Calculated properties

We ran PBEsol on Mg₂SiO₄ (P3̄m1, trigonal) (-1% uniaxial strain along [0001]) and found that its mean strain normal to the load axis is 0.263 %.

When TiSiC₂ (R3m, rhombohedral) is calculated with PET-OMat-S (machine-learned potential), the formation energy per atom is -0.07 eV atom⁻¹.